orthorhombic TiSi<sub>3</sub>O<sub>8</sub> (space group Immm) by DFT (PBE) (remark: doubtful: it includes the strain energy of another functional's geometry) => energy of mixing from TiO2 and SiO2 in the P42/mnm structure 64.30 meV/atom